First-principles data

A substitutional tungsten impurity at the aluminum site in AlN (q = +2, S = 1/2, no electron-phonon scattering, orientational average) was studied in HSE06 (partly with r2SCAN force constants) + T-matrix and Boltzmann transport (remark: the same calculation in r2SCAN missed its lab check on dopants that give free carriers; the defect's scattering is probably a little low; leaves out scattering by the defect's spin or reorientation; rough, as it's largely extrapolated to long waves; from a small supercell, whose images affect the defect strongly; the force constants are rough), where its 300 K lattice thermal conductivity at a defect density of 1E21 cm-3 equals 22.1 W/(m K).